Q: What does LDA give for Pd8Sn2As (P4/mmm, No. 123)?
A: The net magnetic moment μ is 0.00 μB/atom.

Task: estimate the r²SCAN result for LiNbO3-type MgTiO3 (R3c, No. 161).
Answer: volumetric mass density 3.92 g/cc, decomposition energy ΔEd (compound minus competing phases) 21 meV per atom and cohesive energy of the solid 6.20 eV atom⁻¹
In the lab, MgTiO3 (R-3) shows a density of 4 g/cm³.

Q: What does r²SCAN+U give for Zr7SnMo8O32 (I-4, No. 82)?
A: The net magnetic moment μ is 0.33 μB/atom.

Task: estimate the r²SCAN result for the (120) surface of FeCo2B (Pnma).
Answer: vacuum work function 4.49 eV

Q: What does DD-RSH-CAM with spin-orbit coupling give for SbAs3Se6 (P21/m, No. 11)?
A: The calculated DD-RSH-CAM direct–fundamental gap difference Eg,dir − Eg is 0.14 eV.

Task: estimate the r²SCAN result for the (131) surface of YAu4Si2 (Cmmm).
Answer: vacuum work function 4.66 eV

Q: What does r²SCAN+rVV10 give for Ti2ReOs(311) surface (Fm-3m, No. 225)?
A: The γ_surf is 3.62 J m-2.

Task: estimate the r²SCAN result for ordered MgTe0.2Se0.8 (I-4, No. 82).
Answer: calculated bandgap 3.15 eV

Q: What does GW (G0W0@HSE06) give for BeCdGe2As4 (I-42m, No. 121) (start: HSE06)?
A: The calculated bandgap is 0.36 eV.

Q: What does r²SCAN give for BaPd3Cu2 (P6/mmm, No. 191)?
A: The calculated bandgap is 0.00 eV.

Q: What does r²SCAN give for rhombohedral LaGaO3(12-32) surface (R-3c, No. 167)?
A: The γ_surf is 1.24 J m-2.

Q: What does r²SCAN give for Hf2RuAl3(11-20) surface (P63/mmc, No. 194)?
A: The γ_surf is 2.04 J m-2.